First-principles data

C15 TiCo2 in Fd-3m, Nb substituting for Co, 1 in 16 | r2SCAN+rVV10 | density of states within about 0.4 eV of the Fermi energy: 1.284 states/eV per atom
Ti5Co2 in P-1 | r²SCAN | lattice parameter a: 5.576 angstrom | cell parameter along the b axis: 5.617 angstrom | c lattice constant: 7.371 angstrom